According to r²SCAN+U, NiCo<sub>2</sub>SiO<sub>4</sub> (space group Cm, monoclinic) has a vibrational free energy (50 K) of 70 meV/atom, a vibrational free energy (100 K) of 68 meV/atom, a vibrational free energy (200 K) of 58 meV/atom, a vibrational free energy (298 K) of 41 meV/atom, a vibrational free energy (600 K) of -47 meV/atom and a vibrational free energy (1000 K) of -219 meV/atom.
At the DFT-r2SCAN level, LiAlGe (space group F-43m) shows a vibrational free energy (50 K) of 47 meV/atom, a vibrational free energy (100 K) of 45 meV/atom, a vibrational free energy (200 K) of 34 meV/atom, a vibrational free energy (298 K) of 14 meV/atom, a vibrational free energy (600 K) of -89 meV/atom and a vibrational free energy (1000 K) of -282 meV/atom.